Calculated properties

Compound & System & Functional & Remark & log10 θ_eq of the intact molecule at 250 °C, neglecting reactions \\
\hline
amorphous Al2O3 with 7.2 OH per nm² & Mo(CO)6 adsorbed on a full inhibitor layer of trimethoxy(phenyl)silane (bound by SiPh(OMe)3 + H* → SiC8H11O2* + CH4O; 1.8 per nm²), less one molecule per cell,, 1.11 nm² cell, gas at 10 Pa & transition-state theory on ωB97M-V//r2SCAN+rVV10 & not checked against measurements; one patch of a glass that a learned potential made; the slab has a lower form; with estimated vibrations & -5.4 \\